non-crystalline InGaZnO4, O atom (bonded to 1 In, 1 Ga and 1 Zn; 3.81 Å from the defect) at an O vacancy holding one H (charge -1; as H on metal; the missing O was bonded to 1 In and 3 Zn; nearest metals In at 1.4 Å, Zn at 2.2 Å, Zn at 2.4 Å, Zn at 3.0 Å and In at 3.2 Å) by LAK on r2SCAN geometries (remark: such values missed their lab check; a learned potential made the glass; metals trap two of the electrons, and in HSE06 such forms are almost never as stable as charge +1; includes a lasting rearrangement of the glass; the sign means little, as η is near 1) → ¹⁷O quadrupole coupling constant (C_Q) -3.87 MHz